Simulation summary

| formula | symmetry | functional | result |
|---|---|---|---|
| Ca3RhGa3Ge2 | P-62m | r²SCAN | a 6.900 angstrom; lattice constant c 4.366 angstrom; density 5.328 g cm⁻³; mean NN distance 2.769 angstrom; smallest interatomic separation 2.696 angstrom |
| TiVCN | R3m | r²SCAN | a 2.968 angstrom; lattice constant c 29.04 angstrom |